Simulation summary

GGA-PBEsol predicts that the band of the bend of OH bonded to Hf and Si (mixed with the Si-O stretch of OH bonded to Si; bend of OH bonded to Si; 2 modes per cell) at the reacting site before the step Hf-O-H* + SiH3(NiPr2) → Hf-O-SiH3* + HNiPr2 (earlier: HfCl4 binds at O-H and loses Cl as HCl, then H2O replaces the grafted group's Cl with OH, releasing HCl (three times)) on α-cristobalite SiO2(101) with 4.9 single silanols per nm² (1.6 nm² cell) (remark: not checked against measurements) has an IR intensity per cell with the field normal to the surface of 210 km/mol.
GGA-PBEsol predicts that the band of the C-C stretch of CH bonded to two C (mixed with the bend of CH bonded to two C; the 3rd highest in wavenumber of 3 such; one mode per cell) at the reacting site after the step Si-H* + CoCp2 → Si-C5H5* + CoH(C5H5) on dimerized Si(100) slab (2×1 reconstruction, one terminal H per dimer atom) (1.2 nm² cell) (remark: not checked against measurements; the product may have lower forms; rough, from few k-points) has an IR intensity per cell summed over both in-plane directions of 13 km/mol.
GGA-PBEsol predicts that the band of the antisymmetric Si-C stretch of CH3 bonded to Si (mixed with the rock of CH3 bonded to Si; skeletal bend at Si bonded to two C and two N; the higher in wavenumber of 2 such; one mode per cell) at the reacting site after the step N-H* + SiMe3(NMe2) → N-SiMe2(NMe2)* + CH4 on β-Si3N4(0001) with surface densities of 6.0 nm⁻² for NH2 and 6.0 nm⁻² for NH (1.5 nm² cell) (remark: not checked against measurements; the product may have lower forms) has an IR intensity per cell with the field normal to the surface of 11 km/mol.